First-principles data

With transition-state theory on rev-vdW-DF2//r²SCAN+rVV10, we obtain for the reaction [C4H9S]* + MoCl5 → Cl* + [C4H9S]MoCl4 at a full inhibitor layer of butanethiol (bound by BuSH + OH* → C4H9S* + H2O; 3.0 per nm²) on hydroxylated m-ZrO2(-111) slab carrying 4.5 bridging OH per nm² (supercell area 1.33 nm², p_gas = 10 Pa) (remark: not checked against measurements; in the adsorbed product the ligand only bridges to the surface; with estimated vibrations) an Arrhenius activation energy for desorption of the gaseous product at 400 °C of 1.45 eV and a log10 of the first-order rate constant for desorption of the gaseous product in s⁻¹ at 400 °C of 8.7.